According to rev-vdW-DF2, the V_Ga× defect (site 3 of 3) in Ga8RhSc2 (Cmmm, #65) (cell size N_atoms = 33) has a DOS near EF (about ±0.4 eV) of 0.367 states/eV per atom. At the SevenNet-l3i5 (machine-learned potential) level, the H_i× defect in CrPt3Si4Y2 (P-4m2, #115) (30-atom supercell, elemental reference states) shows a formation enthalpy of 0.40 eV.